gaseous nacnac⁺, singlet, rearranged, cation of: the neutral radical of the N,N'-dimethyl-2,4-pentanediiminato ligand | ωB97X-D3(BJ) | C-H distance (min.) 1.088 Å | C-N distance (min.) 1.347 Å | shortest C-C distance 1.395 Å
monoclinic hafnium oxide, B interstitial, charge +2, spin 1/2, about C1 symmetry, nucleus: B with 3 O at 1.44 to 1.48 Å and 3 Hf at 2.60 to 2.71 Å, part of the defect and with the most spin | HSE (remark: this charge is never the stable one) | Voronoi spin population of the atom 0.501 electrons | PAW-sphere s spin population of the atom 0.062 electrons | integrated p spin density inside the atomic PAW sphere 0.208 electrons
gas-phase reaction TiEtCl3 → TiHCl3 + C2H4 | transition-state theory on ωB97M(2)//PBE0-D3(BJ) (remark: not checked against measurements; the saddle lies below the separated products) | log10 of the first-order rate coefficient at the high-pressure limit, in s⁻¹, at 200 °C -3.0 | log10 of the first-order rate coefficient at the high-pressure limit, in s⁻¹, at 300 °C -0.2 | log10 of the first-order rate coefficient at the high-pressure limit, in s⁻¹, at 400 °C 1.8
gallium nitride, Hg substituting for Ga, net charge -1 per defect, number density 1 x 10^20/cm^3, scattering by free charge carriers excluded | PBEsol (partly with r²SCAN force constants) + T-matrix and Boltzmann transport (remark: the same calculation in r2SCAN missed its lab check on dopants that give free carriers; the defect's scattering is probably a little low; from a small supercell, whose images affect the defect strongly) | mean phonon relaxation rate due to defect scattering at 1 THz 0.42 ns⁻¹ | mean phonon relaxation rate due to defect scattering at 1.5 THz 6.8 ns⁻¹ | mean phonon relaxation rate due to defect scattering at 2 THz 310 ns⁻¹ | mean phonon relaxation rate due to defect scattering at 3 THz 37 ns⁻¹ | mean phonon relaxation rate due to defect scattering at 4 THz 36 ns⁻¹ | mean phonon relaxation rate due to defect scattering at 6 THz 54 ns⁻¹